Computed values

Q: What does RPBE//r²SCAN+rVV10 give for the reaction Y(SCH3)3* + 3 H* (on O) → Y vacancy holding 3 H + Y(SCH3)3(g) at a top Y atom (originally bonded to 5 O) on clean (111) surface of bixbyite Y₂O₃ (surface area of 1.94 nm² per cell) (remark: not checked against measurements; a state may be metastable)?
A: The desorption energy of the etch product is 4.20 eV.

Task: estimate the transition-state theory with Eckart tunneling on ωB97M-V//ωB97X-D3(BJ) result for the protonolysis reaction TiBr₂Cl₂(g) + HCl(g) → TiBrCl₃(g) + HBr(g) (remark: this method missed its lab check on rates).
Answer: log10 of the rate constant in cm³ molecule⁻¹ s⁻¹ (100 °C, high-pressure limit) -21.8, log10 of the rate constant in cm³ molecule⁻¹ s⁻¹ (200 °C, high-pressure limit) -19.9, log10 of the rate constant in cm³ molecule⁻¹ s⁻¹ (300 °C, high-pressure limit) -18.6 and log10 of the rate constant in cm³ molecule⁻¹ s⁻¹ (400 °C, high-pressure limit) -17.7

Q: What does RPBE//r²SCAN+rVV10 give for the etch step (*N)2(*NH)Si(OH) + H2O(g) → (*N)2Si(OH)2···*NH2 (H2O adding across the Si-N back bond (to *NH), with a neighbouring group of the surface as the proton's relay) on NH₂/NH-terminated a-Si₃N₄ (4.3 NH₂ nm⁻², 4.3 NH nm⁻²) (Si centre, starting bond lengths Si–O 1.64 Å, Si–N 1.71, 1.79 and 1.86 Å, surface area per cell 1.16 nm²) (remark: not checked against measurements; one patch of a glass that a learned potential made; one site of one small amorphous model; the surface is metastable, as it has a lower form)?
A: The adsorption energy before reaction (negative if bound) is -0.29 eV.

Q: What does r²SCAN with semicore states give for a Ga atom (bonded to 4 O at 1.82 to 1.89 Å) in amorphous InGaO_x (In/Ga = 1/5) (quenched, defect-free, sample ID 5) (remark: such values missed their lab check; a learned potential made the glass)?
A: The quadrupole coupling C_Q of ⁷¹Ga is -19.9 MHz.

Q: What does DD-RSH-CAM give for Kᵢ in aluminum antimonide (AlSb) (space group F4̄3m, cubic)?
A: The distance from the K atom to its nearest neighbour, Al (charge +1) is 2.86 Å.

Q: What does r²SCAN+rVV10 give for a 4-atom Ru cluster on hydroxylated monoclinic HfO2(-111), with 2.3 terminal OH and 2.3 bridging OH per nm² (lowest form found, unreacted with the surface) (remark: this method missed its lab check; rests on an intact structure that is metastable against reacting with the surface)?
A: The energy per atom relative to the bulk metal is 2.88 eV, the binding energy per atom against free atoms (positive if bound) is 3.79 eV and the energy to split into adsorbed clusters of 2 and 2 atoms is 3.06 eV.

Q: What does r²SCAN on HSE06 geometries give for C_N-C_N in c-boron nitride (charge +1, spin 1/2, about C2v symmetry, nucleus: B with 2 N at 1.51 Å and 2 C at 1.59 Å, 1.59 Å from the atom with the most spin)?
A: The quadrupole coupling eQVzz/h of ¹¹B is 0.77 MHz and the net spin on the atom (in its Voronoi cell) is -0.007 electrons.

Task: estimate the HSE06 on r²SCAN geometries result for an additional molybdenum atom in the amorphous ZrSiO₄ matrix (ensemble mean over amorphous models, lowest-energy site in each) (remark: not checked against measurements; a learned potential made the glass).
Answer: transition level above valence band (+5/+4) 2.33 eV, transition level above valence band (+4/+3) 2.60 eV, transition level above valence band (+3/+2) 2.83 eV, transition level above valence band (+2/+1) 4.09 eV and transition level above valence band (+1/0) 4.23 eV